ferroelectric LiNbO<sub>3</sub> in R3c, rhombohedral by r2SCAN → highest polar LO phonon frequency 864 cm⁻¹
tetragonal MgMnGa<sub>4</sub>Se<sub>8</sub> in P-4, tetragonal by r2SCAN+rVV10 and HSE06 → highest polar LO phonon frequency 317 cm⁻¹
cubic TiMnRhSi in F-43m, cubic by r2SCAN → highest polar LO phonon frequency 399 cm⁻¹
double perovskite Ca<sub>2</sub>ScSbO<sub>6</sub> by r2SCAN → highest polar LO phonon frequency 752 cm⁻¹
monoclinic Y<sub>2</sub>GeO<sub>5</sub> in C2/c, monoclinic by r2SCAN → highest polar LO phonon frequency 860 cm⁻¹
orthorhombic Ca<sub>2</sub>PdO<sub>4</sub> in Pbam, orthorhombic by r2SCAN → highest polar LO phonon frequency 625 cm⁻¹
demicheleite-(Br) (BiSBr) in Pnma, orthorhombic by r2SCAN and r2SCAN+rVV10 → highest polar LO phonon frequency 304 cm⁻¹
Rh2S3 in R-3c by r2SCAN → highest polar LO phonon frequency 393 cm⁻¹